Computed values

DFT (LDA) predicts that Co1 Ge2 Mn2 Ni1 [P$\bar{6}$m2, #187] has a net moment of 0.84 μB/atom.
DFT-PBEsol gives Ge1 Nb2 Si3 Zr2 [Pm, #6] a density of 6.477 g/cm³, a mean distance to the nearest neighbour of 2.627 Å, a lattice constant a of 4.754 Å, a lattice constant b of 3.680 Å, a lattice constant c of 7.696 Å and a β of the conventional cell of 90.47 °.